{"formula": "GaHgSbTe", "sg": "R3m", "case": "F at an interstitial site (F_i)", "xc": "a hydrogen-like model (on r2SCAN+rVV10's band mass)", "remark": "a hydrogen-like estimate", "defect's donor level by HSE06, below the conduction-band bottom [eV]": 0.00, "defect's deepest level by HSE06, from the nearer band edge [eV]": 0.00}
{"formula": "As4SiSnZn2", "sg": "I-4", "case": "Mo at the Sn position (Mo_Sn)", "xc": "the study of a defect in HSE06 (with r2SCAN's lattice and size correction)", "defect's donor level by HSE06, below the conduction-band bottom [eV]": 1.37, "defect's acceptor level by HSE06, above the valence-band top [eV]": 1.17, "defect's deepest level by HSE06, from the nearer band edge [eV]": 0.25}
{"formula": "ordered In0.5Al0.5N", "sg": "Pmc21", "case": "Co at the In position (Co_In)", "xc": "the study of a defect in HSE06 (with r2SCAN's lattice and size correction)", "defect's donor level by HSE06, below the conduction-band bottom [eV]": 2.48, "defect's acceptor level by HSE06, above the valence-band top [eV]": 1.41, "defect's deepest level by HSE06, from the nearer band edge [eV]": 1.11}
{"formula": "1T-HfSe2", "sg": "P-3m1", "case": "Zr at an interstitial site (Zr_i)", "xc": "a hydrogen-like model (on r2SCAN+rVV10's band mass)", "remark": "a hydrogen-like estimate", "defect's donor level by HSE06, below the conduction-band bottom [eV]": 0.01}
{"formula": "ordered Bi2Te1.5Se1.5", "sg": "R3m", "case": "Zr at the Bi position (Zr_Bi)", "xc": "a hydrogen-like model (on r2SCAN+rVV10's band mass)", "remark": "a hydrogen-like estimate", "defect's donor level by HSE06, below the conduction-band bottom [eV]": 0.00, "defect's deepest level by HSE06, from the nearer band edge [eV]": 0.00}
{"formula": "ilmenite-type O3TiZn", "case": "S at the Ti position (S_Ti)", "xc": "the study of a defect in HSE06 (with r2SCAN's lattice and size correction)", "defect's donor level by HSE06, below the conduction-band bottom [eV]": 2.52, "defect's deepest level by HSE06, from the nearer band edge [eV]": 2.36}
{"formula": "calcium-ferrite-type CaGa2O4", "sg": "Pnma", "case": "Ca on Ga's site", "xc": "the study of a defect in HSE06 (with r2SCAN's lattice and size correction)", "defect's donor level by HSE06, below the conduction-band bottom [eV]": 4.21, "defect's acceptor level by HSE06, above the valence-band top [eV]": 0.88, "defect's deepest level by HSE06, from the nearer band edge [eV]": 0.88}
{"formula": "ordered Hf0.875Zr0.125O2", "sg": "P-1", "case": "W at the Zr position (W_Zr)", "xc": "the study of a defect in HSE06 (with r2SCAN's lattice and size correction)", "defect's donor level by HSE06, below the conduction-band bottom [eV]": 2.34, "defect's acceptor level by HSE06, above the valence-band top [eV]": 5.13, "defect's deepest level by HSE06, from the nearer band edge [eV]": 2.65}
{"formula": "Ca3MgO4", "sg": "Cmmm", "case": "vanadium at the Mg position", "xc": "the study of a defect in HSE06 (with r2SCAN's lattice and size correction)", "defect's donor level by HSE06, below the conduction-band bottom [eV]": 2.57, "defect's deepest level by HSE06, from the nearer band edge [eV]": 2.57}
{"formula": "O3PdSe", "sg": "C2/m", "case": "C at an interstitial site (C_i)", "xc": "the study of a defect in HSE06 (with r2SCAN+rVV10's lattice and size correction)", "defect's donor level by HSE06, below the conduction-band bottom [eV]": 1.62, "defect's deepest level by HSE06, from the nearer band edge [eV]": 0.65}
{"formula": "CuAu-I-type GaSb0.5As0.5", "case": "Ge at the Ga position (Ge_Ga)", "xc": "a hydrogen-like model (on r2SCAN+rVV10's band mass)", "remark": "a hydrogen-like estimate", "defect's donor level by HSE06, below the conduction-band bottom [eV]": 0.00, "defect's deepest level by HSE06, from the nearer band edge [eV]": 0.00}
{"formula": "CdMg2Se4Zn", "sg": "I-42m", "case": "Sb at the Mg position (Sb_Mg)", "xc": "the study of a defect in HSE06 (with r2SCAN+rVV10's lattice and size correction)", "defect's donor level by HSE06, below the conduction-band bottom [eV]": 0.60, "defect's acceptor level by HSE06, above the valence-band top [eV]": 2.59, "defect's deepest level by HSE06, from the nearer band edge [eV]": 0.60}